## ordered Ga0.5Al0.5N in P3m1, (11-20) surface plane, 7.9 Å thick film
PBEsol results
VBM depth below vacuum: 5.76 eV

## orthorhombic Ag2SO4 in Fddd, (010) surface, 5.7 Å film
r2SCAN results
mean NN distance: 1.729 Å
vertical distance between the film's topmost and bottommost nuclei: 4.544 Å
shortest interatomic contact: 1.469 Å